Relaxed structures from a DFT study of the aqueous cleavage of the Si-Si bond of Si(SiH3)(OH)2-SiH3 (a cluster model of silicon) by HF2⁻; no further explicit waters

They can include metastable forms and fragments. Learned potentials proposed many of the starting structures.

The reactants' complex (2 F, 9 H, 2 O and 3 Si atoms, charge -1, singlet), relaxed in B3LYP-D4 in a continuum of water:
16
pbc="F F F"
O -0.258 0.816 -1.478
Si -0.141 0.43 0.133
O -1.543 -0.264 0.688
Si 1.644 -1.083 0.441
Si 0.138 2.447 1.303
F -1.984 -2.341 -0.908
F -0.915 -1.442 -2.716
H -0.444 0.046 -2.073
H -1.804 -1.094 0.214
H 2.934 -0.481 0.004
H 1.78 -1.459 1.875
H 1.431 -2.332 -0.343
H 0.233 2.185 2.764
H 1.391 3.123 0.869
H -1.004 3.37 1.061
H -1.458 -1.921 -1.835

The products' complex (2 F, 9 H, 2 O and 3 Si atoms, charge -1, singlet), relaxed in B3LYP-D4 in a continuum of water:
16
pbc="F F F"
O 1.065 -0.199 1.401
Si -0.383 -1.002 1.093
O -1.004 -1.998 2.304
Si -1.583 -0.7 -0.908
Si 1.819 1.709 -1.321
F -1.301 0.373 1.744
F 0.501 -2.338 0.466
H 0.929 0.679 1.783
H -1.608 -1.528 2.895
H -3.006 -1.12 -0.722
H -1.078 -1.47 -2.082
H -1.639 0.729 -1.333
H 1.338 0.399 -1.818
H 2.096 2.593 -2.483
H 0.785 2.344 -0.471
H 3.07 1.528 -0.547

An intermediate (2 F, 9 H, 2 O and 3 Si atoms, charge -1, singlet), relaxed in B3LYP-D4 in a continuum of water:
16
pbc="F F F"
O -0.477 1.86 -0.779
Si 0.2 0.404 -0.23
O -1.229 0.151 0.885
Si 1.768 0.492 1.531
Si -0.239 -1.616 -1.367
F 1.577 0.607 -1.368
F -3.435 -0.174 -0.013
H 0.077 2.291 -1.446
H -1.31 0.814 1.589
H 2.761 1.59 1.345
H 1.171 0.676 2.888
H 2.556 -0.775 1.591
H -0.528 -1.356 -2.809
H -1.37 -2.438 -0.846
H 0.966 -2.496 -1.341
H -2.488 -0.031 0.371
